Calculated properties

Calculations on a Ti dopant on an In site adjacent to a N dopant on an O site in cubic indium oxide (charge +2, C1 symmetry, local vibrational mode: the 2nd highest of 2) with HSE06 at r2SCAN's lattice (remark: its lab check passed, but had no case like this; may lie within the host's longitudinal optical band) yield a harmonic wavenumber of 679 cm⁻¹.
Calculations on the band of the umbrella of CH3 bonded to In and Mo (one mode per cell) at the reacting site after the step InMe3 → InMe2* + Me* on adsorbate-free Mo(110) (cell area 1.1 nm²) with PBEsol (remark: such values missed their lab check in r2SCAN+rVV10; the product may have lower forms) yield a harmonic wavenumber of 1154 cm⁻¹.
Calculations on a H interstitial defect adjacent to a Cl dopant on a Se site in 2H-tungsten diselenide [P63/mmc] (2H polytype, at the measured lattice, charge -1, Cs symmetry, local vibrational mode: the highest of 3) with PBEsol yield a harmonic wavenumber of 1394 cm⁻¹.
With r2SCAN+rVV10, we obtain for the band of the Si-N stretch of NH2 bonded to Hf and Si (the lower in wavenumber of 2 such; 2 modes per cell) at the reacting site before the step N-HfCl2(NH2)* + NH3 → N-HfCl(NH2)2* + HCl (earlier: HfCl4 binds at N-H and loses Cl as HCl, then NH3 replaces the grafted group's Cl with NH2, releasing HCl) on β-phase Si3N4 (0001) surface with areal densities of 6.0 NH2/nm² and 6.0 NH/nm² (cell area 1.5 nm²) (remark: such values missed their lab check in r2SCAN+rVV10; less sure, as it couples to atoms that were held) a mean harmonic wavenumber weighted by IR intensity of 772 cm⁻¹ and a harmonic frequency of the deuterated isotopologue (D replacing H) of 741 cm⁻¹.
Calculations on a loss peak (mostly the bend of OH bonded to three Al) in the infrared difference spectrum (after less before, reacting groups only, field normal to the surface, 20 cm-1 line width) of the step O-H* + HfCl4 → O-HfCl3* + HCl on (1-102)-oriented α-Al2O3 with a hydroxylated surface (4.1 terminal and 4.1 bridging OH sites/nm²) (cell area 1.2 nm²) with r2SCAN+rVV10 (remark: such values missed their lab check in r2SCAN+rVV10; the product may have lower forms) yield a harmonic wavenumber of 1109 cm⁻¹.
With r2SCAN+rVV10, we obtain for the band of the C-H stretch of CH3 bonded to N (the 6th highest in wavenumber of 6 such; one mode per cell) at the reacting site after the step Hf(NMe2)4 → Hf(NMe2)3* + NMe2* on bare AlN(10-10) (0.9 nm² cell) (remark: the product may have lower forms) a harmonic wavenumber of 2538 cm⁻¹, an anharmonicity-corrected wavenumber (Morse model) of 2401 cm⁻¹ and a harmonic frequency of the deuterated isotopologue (D replacing H) of 1846 cm⁻¹.
With PBEsol, we obtain for the band of the antisymmetric deformation of CH3 bonded to C (4 modes per cell) at the reacting site before the step ZnEt* → Zn* + Et* (earlier: ZnEt2 dissociates at its bond to Et) on bare Ru(0001) (1.0 nm² cell) (remark: such values missed their lab check in r2SCAN+rVV10) a mean harmonic wavenumber weighted by IR intensity of 1397 cm⁻¹.
Calculations on the band of the bend of SH bonded to Ge (2 modes per cell) at the reacting site before the step S-H* + MoO2Cl2 → S-MoO2Cl* + HCl on Ge(100)-(2×1) surface made up of H–Ge–Ge–SH dimers with all SH groups on one side of the row (cell area 1.3 nm²) with r2SCAN+rVV10 yield a mean harmonic wavenumber weighted by IR intensity of 731 cm⁻¹ and a harmonic frequency of the deuterated isotopologue (D replacing H) of 532 cm⁻¹.
With r2SCAN, we obtain for a P-on-In antisite adjacent to a Mg dopant on an In site in indium phosphide (charge -1, C1 symmetry, local vibrational mode: the 7th highest of 14 found about its light atoms, mostly of atoms other than the defect's P and Mg, in a phonon gap) (remark: its lab check passed, but had no case like this; further local modes may be missing) a harmonic wavenumber of 274 cm⁻¹ and a harmonic vibrational wavenumber after ²⁴Mg → ²⁶Mg substitution of the defect Mg atom of 274 cm⁻¹.
Calculations on a loss peak (mostly the O-H stretch of weakly hydrogen-bonded OH bonded to Si) in the infrared difference spectrum (after less before, reacting groups only, field normal to the surface, 20 cm-1 line width) of the step O-MoCl4* + SiH4 → O-MoHCl3* + SiH3Cl (earlier: MoCl5 binds at O-H and loses Cl as HCl) on alpha-cristobalite SiO2 (101) surface carrying 4.9 × 10¹⁴ single silanols/cm² (cell area 1.6 nm²) with r2SCAN+rVV10 (remark: such values missed their lab check in r2SCAN+rVV10; noisy force constants; the product may have lower forms) yield a harmonic wavenumber of 3677 cm⁻¹.
With PBEsol, we obtain for the band of the bend of SiH bonded to three Si (2 modes per cell) beside the reacting site before the step H2O(g) → OH* + H* (at the two atoms of one dimer (bare Si and bare Ge)) on Si (001) (2×1 phase, H-capped elsewhere) (cell area 2.4 nm²) a mean harmonic wavenumber weighted by IR intensity of 585 cm⁻¹.
With PBEsol, we obtain for the band of the Ga-N stretch of N bonded to three Ga and Hf (one mode per cell) at the reacting site after the step Hf(NMe2)4 → Hf(NMe2)3* + NMe2* on GaN(10-10), clean surface (cell area 1.0 nm²) (remark: the product may have lower forms) a harmonic wavenumber of 519 cm⁻¹.
With PBEsol at r2SCAN's lattice, we obtain for a H interstitial defect adjacent to an In vacancy defect in CuAu-type In0.5Ga0.5As (In and Ga in alternate (001) planes (the real alloy is mostly random), charge -1, Cs symmetry, local vibrational mode: the 2nd highest of 3, a bend or wag of H across its bond to As) a vibrational wavenumber in the harmonic approximation using a cell with 64 sites and a single k point of 599 cm⁻¹.
With r2SCAN+rVV10, we obtain for the band of the O-H stretch of OH bonded to two Zn (one mode per cell) at the reacting site before the step O-H* + TiCl4 → O-TiCl3* + HCl on a-InGaZnO4 with 6.9 surface OH sites per nm² (cell area 1.2 nm²) (remark: such values missed their lab check in r2SCAN+rVV10; one small patch, and a learned potential made the glass) a harmonic wavenumber of 3762 cm⁻¹, an anharmonicity-corrected wavenumber (Morse model) of 3573 cm⁻¹ and a harmonic frequency of the deuterated isotopologue (D replacing H) of 2739 cm⁻¹.
Calculations on the band of the antisymmetric N-C stretch of CH3 bonded to N (mixed with the rock of CH3 bonded to N; the lower in wavenumber of 2 such; one mode per cell) at the reacting site after the step SiMe2(NMe2)2 → SiMe2(NMe2)* + NMe2* on clean monoclinic HfO2(-111) surface (cell area 1.3 nm²) with rev-vdW-DF2 (remark: such values missed their lab check in r2SCAN+rVV10; the product may have lower forms) yield a harmonic wavenumber of 1020 cm⁻¹.
Calculations on the band of the bend of IrH bonded to 9 Ir and Si (the lower in wavenumber of 2 such; one mode per cell) at the reacting site after the step SiH3* → SiH2* + H* (earlier: SiH4 dissociates at its bond to H) on adsorbate-free Ir(111) (cell area 1.0 nm²) with PBEsol (remark: such values missed their lab check in r2SCAN+rVV10; one H had left the Si atom beforehand, which the equation doesn't show; the product may have lower forms) yield a harmonic wavenumber of 320 cm⁻¹.